Simulation summary

| Crystal | Space group | Case | Method | r2SCAN+rVV10 work of adhesion Wad with α-Al₂O₃(0001) [J m⁻²] | Wetting ratio Wa/Wc on α-Al₂O₃(0001) from r2SCAN with rVV10 dispersion |
|---|---|---|---|---|---|
| SrMg5Si2 | No. 71 | - | r2SCAN+rVV10 | 1.79 | 0.89 |
| BaMg5Tl2 | No. 71 | partner: sapphire(0001), face: (0 1 1) | r2SCAN+rVV10 | 1.28 | 0.75 |